Simulation summary

Formula & Case & Theory & Remark & Interatomic distance d_Si–O from the defect Si, averaged over 4 adjacent O atoms [Å] \\
\hline
monoclinic zirconium oxide & silicon atom occupying a zirconium lattice site neighboring a germanium atom occupying a zirconium lattice site, charge -2, C1 symmetry & PBEsol at r2SCAN's lattice & the structure may be metastable in r2SCAN & 1.661 \\